{"formula": "GeMg3", "sg": "Fm-3m, No. 225", "xc": "r2SCAN meta-GGA", "magnetization M [Bohr magnetons per atom]": 0.00}
{"formula": "In2LiMg3", "sg": "P4/mmm, No. 123", "xc": "r2SCAN meta-GGA", "magnetization M [Bohr magnetons per atom]": 0.00}
{"formula": "paraelectric LiO3Ta", "xc": "HSE06 hybrid DFT", "magnetization M [Bohr magnetons per atom]": 0.00}
{"formula": "SbTeI", "sg": "Pnma", "xc": "HSE06+D3", "magnetization M [Bohr magnetons per atom]": 0.00}
{"formula": "BeI4Zn", "sg": "I-4, No. 82", "xc": "r²SCAN+rVV10", "magnetization M [Bohr magnetons per atom]": 0.00}
{"formula": "AlF3", "sg": "P6/mmm, No. 191", "xc": "r²SCAN+rVV10", "magnetization M [Bohr magnetons per atom]": 0.00}
{"formula": "LaPdIn4", "sg": "Cmcm", "xc": "r2SCAN meta-GGA", "magnetization M [Bohr magnetons per atom]": 0.00}
{"formula": "O4SbThY2", "sg": "P4/mmm, No. 123", "xc": "r²SCAN+rVV10", "magnetization M [Bohr magnetons per atom]": 0.00}
{"formula": "ISbSe", "sg": "Pnma, No. 62", "xc": "r²SCAN+D4", "magnetization M [Bohr magnetons per atom]": 0.00}
{"formula": "CdPb3Zr5", "sg": "P6_3/mcm, No. 193", "xc": "r2SCAN meta-GGA", "magnetization M [Bohr magnetons per atom]": 0.00}
{"formula": "CdNiBr4", "sg": "R-3m", "xc": "r²SCAN+rVV10", "remark": "the magnetic order is undecided", "magnetization M [Bohr magnetons per atom]": 0.33}
{"formula": "K2NO2V", "sg": "Cmce, No. 64", "xc": "r²SCAN+rVV10", "magnetization M [Bohr magnetons per atom]": 0.00}
{"formula": "I3IrLuY2", "sg": "P2_1/m, No. 11", "xc": "r²SCAN+rVV10", "magnetization M [Bohr magnetons per atom]": 0.00}
{"formula": "Cu3In", "sg": "Fm-3m, No. 225", "xc": "r2SCAN meta-GGA", "magnetization M [Bohr magnetons per atom]": 0.00}
{"formula": "O3SnTh", "sg": "P4/nmm, No. 129", "xc": "r²SCAN+rVV10", "magnetization M [Bohr magnetons per atom]": 0.00}
{"formula": "AsLi2Pd", "sg": "Fm-3m, No. 225", "xc": "r2SCAN meta-GGA", "magnetization M [Bohr magnetons per atom]": 0.00}
{"formula": "MgTi2B2O2", "sg": "R-3m", "xc": "r2SCAN meta-GGA", "magnetization M [Bohr magnetons per atom]": 0.00}
{"formula": "LaIr2B2", "sg": "Fddd", "xc": "r²SCAN+rVV10", "magnetization M [Bohr magnetons per atom]": 0.00}
{"formula": "BCuNb4Sn2", "sg": "I4/mcm, No. 140", "xc": "r2SCAN meta-GGA", "magnetization M [Bohr magnetons per atom]": 0.00}
{"formula": "AgBiRb2", "sg": "P6_3/mmc, No. 194", "xc": "r²SCAN+rVV10", "magnetization M [Bohr magnetons per atom]": 0.00}
{"formula": "Pt3TeTh2", "sg": "P4mm, No. 99", "xc": "r2SCAN meta-GGA", "magnetization M [Bohr magnetons per atom]": 0.00}
{"formula": "I2LaLi", "sg": "P6_3/mmc, No. 194", "xc": "r²SCAN+rVV10", "magnetization M [Bohr magnetons per atom]": 0.00}
{"formula": "PaZrTc2", "sg": "Fm-3m", "xc": "r2SCAN meta-GGA", "magnetization M [Bohr magnetons per atom]": 0.00}
{"formula": "CuP3Si2", "sg": "Cmc2_1, No. 36", "xc": "HSE06+D3", "magnetization M [Bohr magnetons per atom]": 0.00}